First-principles data

| Compound | System | Theory | Remark | Initial-state ΔBE(O 1s) vs. the O mean in the defect-free film [eV] | ΔEB(O 1s, initial state) with respect to the same site in the defect-free cell [eV] |
|---|---|---|---|---|---|
| amorphous InGaZnO4 with a low mass density of 5.24 g cm⁻³ | O atom (bonded to 1 In and 2 Ga; 3.81 Å from the defect) at interstitial H (charge -1; as a hydroxyl; nearest metals Zn at 2.7 Å, In at 2.7 Å, Ga at 3.0 Å, Ga at 3.1 Å and In at 3.2 Å) | DFT (r2SCAN) | not checked against measurements; a learned potential made the glass; metals trap two of the electrons, and in HSE06 such forms are almost never as stable as charge +1; includes a lasting rearrangement of the glass; without the cell's charged background, about 0.2 eV higher per unit of positive charge; with the core hole its sign may differ | 0.35 | 0.01 |